At the DFT (r2SCAN) level, Cu15InAl4 in P4/mmm shows a λ$_{dip}$ (reflectance) of 570 nm and a reflectivity at the dip of 41 %.
According to hybrid DFT (HSE06), C23H38N2O in C2 has a calculated smallest valence-to-conduction band separation at the same k-point of 5.71 eV and a calculated E$_{g}$ (with SOC) of 5.66 eV.